crystal	space group	case	theory	remark	isotropic hyperfine coupling constant a_iso for ¹¹⁵In [MHz]	¹¹⁵In dipolar hyperfine coupling T (A∥ = A_iso + 2T) [MHz]
InGaZnO4	P2/m	F on O's site next to Li on Zn's site, Ga and Zn ordered in rows, charge +2, spin 1, on the O site with 3 In and 1 Zn at a mean 2.12 Å, about C1 symmetry, nucleus: In with 6 O at 2.14 to 2.23 Å, 4.56 Å from the atom with the most spin	r²SCAN on HSE06 geometries	the isotropic part lacks core polarization	-23.3	0.35
bixbyite indium oxide	-	zinc substitutional on indium, charge +1, spin 1, on the In site with 6 O at a mean 2.19 Å, about C2 symmetry, nucleus: In with 6 O at 2.13 to 2.29 Å, 4.79 Å from the atom with the most spin, mean of 2 alike	r²SCAN on HSE06 geometries	a lower, rearranged state exists; the isotropic part lacks core polarization	-36.0	1.04